First-principles data

Task: estimate the r²SCAN+rVV10 result for ordered Ga$_{0.2}$Al$_{0.8}$As in I$\bar{4}$m2, #119 (remark: doubtful: it includes the strain energy of another functional's geometry).
Answer: E$_{form}$ -0.57 eV atom⁻¹

Q: What does SevenNet-0 (machine-learned potential) give for TaW$_4$V$_4$ in I4/mmm, #139?
A: The E$_{form}$ is -0.17 eV atom⁻¹.

Q: What does LDA give for YLuIn$_2$O$_6$ in P$\bar{3}$m1, #164 (remark: doubtful: it includes the strain energy of another functional's geometry)?
A: The E$_{form}$ is -2.90 eV atom⁻¹.

Task: estimate the PET-OMat-S (machine-learned potential) result for Ti$_3$TaAl$_2$N$_2$ in P$\bar{6}$m2, #187.
Answer: E$_{form}$ -1.09 eV atom⁻¹